DFT results

With B2GP-PLYP-D3(BJ)//ωB97X-D3(BJ), we obtain for cleavage of the COF2–H bond in gas-phase CHF2O (parent molecule: difluoromethoxy radical) (remark: not checked against measurements) a bond dissociation energy at 0 K of 0.11 eV. Calculations on monoclinic (P21/c) ZrO2 with Si on 6.25% of the cation sites (clamped to the polar phase's (111) plane at +2% biaxial strain, in its own lowest orientation, one quasi-random Zr30Si2O64 cell) with r2SCAN+rVV10 yield a mean Born effective charge of Si of 4.17 e, a mean Born effective charge of Zr of 5.29 e and a mean Born effective charge of O of -2.61 e. With ωB97X-D3(BJ), we obtain for gaseous TiMe2⁺ (doublet, cation of: dimethyltitanium) a Hirshfeld charge on the Ti atom of 1.02 e, a Hirshfeld charge on each methyl ligand of -0.01 e, a Hirshfeld spin population on the Ti atom of 1.04 and a Hirshfeld spin population on each methyl ligand of -0.02. Calculations on missing O atom near the interface of amorphous Al2O3 with amorphous In3GaZn2O8 (2.1 Å into the amorphous Al2O3 from interface 2, total charge +1, reaction: H in the O vacancy → the vacancy + H on a nearby anion) with HISS (remark: one path at one site in one model; not checked against measurements) yield a forward barrier of 3.11 eV.